Within DFT (r2SCAN), hexagonal PtFe₂ (No. 194) is found to have a g(E_F) of 0.51 per eV per atom. rhombohedral Bi₂Nb₃Ti₃ (No. 155) was studied in DFT (r2SCAN), where its nearest-neighbour Ti–Nb distance equals 2.66 angstrom and its nearest-neighbour Ti–Bi distance equals 2.95 angstrom.